First-principles data

rev-vdW-DF2 gives CH3CH2OH/IrO$_2$(110) (bare surface) (coverage 0.83 per nm², intact) (remark: the thin slab distorts; at best metastable, as a reacted form is lower in r2SCAN+rVV10) a closest bonding distance of adsorbate O to surface Ir of 2.09 Å.